Calculated properties

We ran HSE06 with spin-orbit coupling on carbon dioxide phase I and found that its valley splitting Δ$_v$ of the valence band edge at the HSE06 level is 0.000 meV, its HSE06 Rashba fraction of the CBM spin texture is 0.00 % and its Rashba character of the spin texture around the valence band maximum in HSE06 is 0.00 %.